Computed values

gas-phase dissociative ionization e⁻ + Rh(C5Me5) → Rh⁺ + C5Me5 + 2 e⁻ | PBE0-D3(BJ)//ωB97X-D3(BJ) (remark: not checked against measurements; an atom's spin-orbit lowering may be too small) | E$_{th}$ (thermochemical, 0 K) 10.35 eV
GaAs(110), with one OH on each top Ga and one H on each top As, surface As atom (bonded to H and 3 Ga; 1.6 Å below the surface's top heavy atom; one of 6 alike) | r²SCAN ΔSCF on r²SCAN+rVV10 geometries (remark: its lab check passed, but had no case like this; the surface is metastable, as it has a lower form) | As 3d5/2 binding energy shift relative to the substrate peak 0.53 eV | initial-state term of ΔE$_{B}$(As 3d5/2) relative to the substrate line 0.15 eV | core-hole screening contribution to the As 3d5/2 BE shift relative to the substrate signal 0.38 eV